With r²SCAN molecular dynamics, we obtain for a knocked-on oxygen atom in aluminium oxide (corundum-type, single 35.7 eV recoil event in a cell of 190 atoms at 0 K, primary knock-on atom bonded to 4 Al, launched ~3° from directly away from one bonded neighbour and 45° from directly towards another, 60° from [0001], aimed to miss the O atom 4.5 Å ahead by 1.0 Å) a number of vacant Al sites left of 0.00, a number of vacant O sites left of 1, a number of atoms left out of place (interstitial, shifted or on another element's site) of 2, a number of atoms that took a like atom's site of 0.00 and a final distance of the struck atom from its site of 5.1 Å.

Calculations on a knocked-on aluminum atom in aluminium nitride in P6₃mc (wurtzite phase, primary knock-on atom with 4 N nearest neighbors, 192-atom simulation cell, T = 0 K, initial velocity ~3° from antiparallel to the vector to one of them, 67° from the vector to a nearest neighbor and 72° from the c-axis, aimed 1.3 Å wide of the Al atom 4.2 Å ahead, one 29.7 eV recoil event) with r²SCAN molecular dynamics yield a number of vacant Al sites left of 1, a number of vacant N sites left of 0.00, a number of atoms left out of place (interstitial, shifted or on another element's site) of 2, a number of atoms that took a like atom's site of 0.00 and a final distance of the struck atom from its site of 3.8 Å.